With r²SCAN, we obtain for solute Hf atoms in Au (#225) (remark: this method missed its lab check on differences between solutes) an activation energy for vacancy-mediated diffusion at equilibrium, referenced to the most stable site of 1.80 eV.
Calculations on gold replacing aluminum (Au_Al) in ordered AlSb₀.₇₅As₀.₂₅ (#215) (ordered phase of the alloy) with DD-RSH-CAM yield an emission FWHM at 300 K for hole capture in charge state -2 of 0.19 eV.
With RPBE, we obtain for Zn_5 cluster on the clean distorted cubic TaN(100) surface (not reacted with the substrate) (remark: the same calculation in r2SCAN+rVV10 missed its lab check; a larger cell may hold a lower, longer shape; a soft, vacancy-free slab, unlike the real crystal) an energy change on going from the flat-lying to the heaped or upright form of 0.24 eV.
With rev-vdW-DF2, we obtain for the band of the bend of OH bonded to Si (mixed with the motion of the slab's own bonds; the 3rd highest in wavenumber of 3 such; one mode per cell) at the reacting site after the step Ge-O-H* + HfCl4 → Ge-O-HfCl3* + HCl (earlier: GeCl4 binds at O-H and loses Cl as HCl, then H2O replaces the grafted group's Cl with OH, releasing HCl (three times)) on (101)-oriented alpha-cristobalite SiO₂ with 4.9 Q3 Si-OH surface sites per nm² (A_cell = 1.6 nm²) (remark: not checked against measurements; the product may have lower forms; less sure, as it couples to atoms that were held) an IR intensity per cell with the field normal to the surface of 62 km/mol.
With PBEsol, we obtain for AlNi₃ (#221) (AuCu₃-type structure, shear strain on (111) in [11-2], with all other stresses allowed to relax) a G (small strain) of 67 GPa.
Calculations on one Sn adatom on free-standing monolayer 1H-MoS₂ with one Mo replaced by Re with RPBE on r2SCAN+rVV10 geometries (remark: not checked against measurements; a trap on the path costs more to leave) yield a penetration barrier through the sheet from the landing site of 5.59 eV.
With PBEsol on r2SCAN geometries, we obtain for beryllium in place of an tungsten atom in amorphous W₃₆Si₁₄N₅₀ (site-averaged) (remark: not checked against measurements; a learned potential made the glass) an E_sub (vs. bulk Be and bulk W) of -0.79 eV.
Calculations on Ni migration by the vacancy mechanism in HfC (Fm-3m) (on C's site, paired with a vacancy of C, rich limits set by the pure elements or spontaneous vacancies, ignoring other compounds) with optB86b-vdW on r2SCAN geometries (remark: the same calculation in r2SCAN missed its lab check; diffusion in real samples may be far faster) yield an activation energy of diffusion with equilibrium vacancies, Hf-rich of 2.97 eV and an activation energy of diffusion with equilibrium vacancies, C-rich of 4.39 eV.
Calculations on the recoil ejection of Zn from the surface of initially bare wurtzite ZnO(10-10), then modified (O replaced by 2 F: 0.7 per nm²) (kick along the outward normal to the Zn atom, which has 2 Zn-O and 2 Zn-F bonds to the surface and lies 1.36 Å below the highest atom, 1.34 nm² cell at 0 K) with r2SCAN molecular dynamics (remark: not checked against measurements; may be off, as the trajectory didn't conserve energy well; it passes close to another atom) yield a recoil ejection threshold for Zn leaving as ZnF of 8.98 eV.
Calculations on the oxygen self-interstitial (Oᵢ) in ordered Hf₀.₅Zr₀.₅O₂ (#7) (μ_tot(q = -1) = 1 μB, μ_tot(q = -2) = 0 μB) with HSE06 (remark: one charge is never the lowest (negative U); such values missed their lab check) yield a relaxation energy in charge state -1, from the equilibrium geometry of charge state -2 of 1.46 eV, a Huang–Rhys S of the final charge state -1 after a vertical transition at the geometry of charge state -2 of 43, an effective phonon energy at charge -1, -1/-2 configuration coordinate of 30 meV, a relaxation energy in charge state -2, from the equilibrium geometry of charge state -1 of 1.85 eV, a Huang–Rhys S of the final charge state -2 after a vertical transition at the geometry of charge state -1 of 47 and an effective phonon energy at charge -2, -1/-2 configuration coordinate of 36 meV.
With transition-state theory on RPBE with PBEsol's prefactor, we obtain for a single Al adatom at a close-packed step of Nb(110) (remark: the same calculation in r2SCAN+rVV10 missed its lab check on barriers; the slab's magnetism may be an artefact; the prefactor is assumed, and may be tenfold off) an exchange rate per path for step descent at 25 °C of 1e+06 s⁻¹, an exchange rate per path for step descent at 100 °C of 2.1e+07 s⁻¹, an exchange rate per path for step descent at 250 °C of 6.4e+08 s⁻¹ and an exchange rate per path for step descent at 400 °C of 4.3e+09 s⁻¹.
With r2SCAN+rVV10, we obtain for a 3-atom Ta cluster on clean beta-phase Si₃N₄(0001) (energetically preferred flat adsorption geometry) (remark: the surface is metastable, as it has a lower form) a d_min(Ta-Ta) in the cluster of 2.66 angstrom, a min. distance to a surface nitrogen atom of 1.91 angstrom, a Bader net charge on the supported cluster (positive = electron-deficient) of 3.44 e, a cluster-projected net spin moment, Hirshfeld scheme of 1.5 Bohr magnetons and a cluster–support adhesion energy, E_adh (gas-phase cluster fixed in the adsorbed geometry as reference, positive for binding) of 18.39 eV.